First-principles data

| formula | symmetry | system | theory | result |
|---|---|---|---|---|
| orthorhombic Ge2Sc | Cmcm, orthorhombic | As substitutional on Ge (next to 2 Ge and 6 Sc), site fraction 1/36 | PET-OMat-S (machine-learned potential) | energy of substitution -0.42 eV |
| orthorhombic Ba2BiPd4Sn3 | C222, orthorhombic | Pb substitutional on Sn (5-fold site), site fraction 1/9 | AM05 | D(E) averaged from about 0.4 eV below to about 0.4 eV above E_F 0.517 states/eV per atom |
| tetragonal Be2P2Ra | I4/mmm, tetragonal | (100) slab, film thickness 5.6 Å | DFT (PBEsol) | surface formation energy 0.99 J/m2 |
| cubic AlIrNiZr | F-43m, cubic | (110) slab, film thickness 8.8 Å | r2SCAN meta-GGA | surface formation energy 1.73 J/m2 |